Simulation summary

GGA-PBEsol gives orthorhombic ScGa2AlN4 (space group Pmm2, orthorhombic) a lowest zone-centre optic mode frequency (negative when imaginary) of 137.2 cm⁻¹, a ⟨ε_∞⟩ of 6.008 and a static refractive index n(0) averaged over directions of 2.451.

N12 gives MgTi2Cr (space group P4/mmm) a lowest zone-centre optic mode frequency (negative when imaginary) of 105.3 cm⁻¹.

r²SCAN+rVV10 gives monoclinic CaPb2Cl6 (space group C2/m, monoclinic) an average distance between each Cl atom and its closest neighbour of 2.771 Å.

TPSS gives tetragonal Ru2W2CN (space group I-4m2, tetragonal) (remark: doubtful: it includes the strain energy of another functional's geometry) a ΔH_f of 0.24 eV/atom.

MACE-MPA-0+D3(BJ) (machine-learned potential) predicts that triclinic Li2TlBiI4Br2 (space group P1, triclinic) has a volume of 36.4 Å^3/atom.

PET-OMat-S (machine-learned potential) predicts that hexagonal TiAu5 (space group P-62m, hexagonal) has a Hill shear modulus of 36.25 GPa, a Hill-averaged Young's modulus of 100.1 GPa, an elastic stiffness constant C11 of 200.2 GPa, an elastic stiffness constant C12 of 121.1 GPa, an elastic stiffness constant C13 of 104.4 GPa and an elastic stiffness constant C33 of 196.8 GPa.

PET-OMat-S (machine-learned potential) gives Ba4InGa5Si2 (space group Imm2) a ΔH_f of -0.42 eV/atom.

GGA-PBEsol gives trigonal Be2Cd4SeTe5 (space group P3m1, trigonal) a computed minimum direct band gap of 0.623 eV.

HISS+SOC predicts that tetragonal Ca2AuMg (space group P4/mmm, tetragonal) has a lowest zone-centre optic mode frequency (negative when imaginary) of 25.24 cm⁻¹.

TM gives rhombohedral Sr3Sc4O9 (space group R-3m, rhombohedral) a volume of 13.9 Å^3/atom.

HSE gives TiCoSi (space group P-62m) a density of states N(E) averaged over approximately E_F ± 0.2 eV of 0.318 states/eV per atom.

r²SCAN gives monoclinic La3YGePTe2 (space group Pm, monoclinic) a volume of 30.6 Å^3/atom.

GFN1-xTB (tight binding) gives zinc-blende aluminum phosphide (under biaxial strain of +1% in the (110) plane, other dimensions fixed) a strain energy E_s of 2.160 meV per atom and a mean in-plane normal stress in the tension-positive convention of 1.568 GPa.

GW (G0W0@PBE) gives HfZr2TiO8 (space group Pm) (+3% biaxial strain in the (001) plane, other dimensions held) a computed electronic band gap of 5.38 eV.

GGA-PBEsol predicts that rhombohedral ZnAlAsS (space group R3m, rhombohedral) has a hole effective mass (harmonic mean over directions) of 0.265 m0, a Hill shear modulus of 36.88 GPa, a Hill-averaged Young's modulus of 94.66 GPa, an elastic stiffness constant C11 of 129.1 GPa and an elastic stiffness constant C12 of 47.32 GPa.

r²SCAN gives Nb2CrMn (space group Fm-3m) (-1% uniaxial strain along [001]) a crystal density of 8.467 g/cc, a mean nearest-neighbour distance of 2.652 Å, a minimum first-shell coordination distance d_min of Cr of 2.652 Å, a longest Cr bond length in the first coordination shell of 2.652 Å and a mean lateral strain ε_lat of 0.244 %.

r²SCAN+SOC gives HfSn3Zr4N2 (space group Fmmm) (on the lattice of HfTi3Zr4N2) (remark: doubtful) a density of states N(E) averaged over approximately E_F ± 0.2 eV of 0.453 states/eV per atom.

r²SCAN+D3(BJ)-ATM+SOC predicts that BaCaZnBi2 (space group Cmc21) (+1% biaxial strain in the (001) plane) has a computed electronic band gap of 0.00 eV.

r²SCAN predicts that tetragonal beryllium selenide (space group P42/mnm, tetragonal) has a crystal density of 4.045 g/cc, a mean nearest-neighbour distance of 2.215 Å, a cell length a of 6.274 Å, a cell length c of 3.670 Å and a mean Se-site bond distance (CN = 4) of 2.239 Å. In experiments on BeSe (sphalerite, F-43m), the density is 4.315 g/cm³.

r²SCAN gives trigonal SrIrO6I (space group P312, trigonal) an electron band mass of 1.15 m0.

GGA-PBEsol predicts that K2ThCu2S4 (space group C2/m) (at 6 GPa) has a lowest zone-centre optic mode frequency (negative when imaginary) of 83.96 cm⁻¹.

HSE predicts that orthorhombic TaMo2 (space group Cmcm, orthorhombic) (lattice parameters set to WMo2 values) has a density of states N(E) averaged over approximately E_F ± 0.2 eV of 0.412 states/eV per atom.

r²SCAN-L predicts that monoclinic Cd4SSe3 (space group Pm, monoclinic) has a volume of 28.3 Å^3/atom.

r²SCAN gives Ca2Ag3In (space group Cm) a cell length a of 10.77 Å, a b of 4.708 Å, a cell length c of 7.381 Å, a crystal density of 5.985 g/cc, a mean nearest-neighbour distance of 2.905 Å and an average distance between Ca and its 16 nearest neighbours of 3.495 Å.